[r2SCAN+DMFT on the frontier bands at 600 K with U = 3.5 eV and J = 0.45 eV] monoclinic V2O3, u: 3.5, j: 0.45, bands: r2scan, kelvin: 600: instantaneous on-site magnetic moment along a single axis from dynamical mean-field theory applied to the frontier bands = 1.87 Bohr magnetons
[r2SCAN+DMFT on the frontier bands at 600 K] CaTi2O4 (space group Cmcm): instantaneous on-site magnetic moment along a single axis from dynamical mean-field theory applied to the frontier bands = 0.98 Bohr magnetons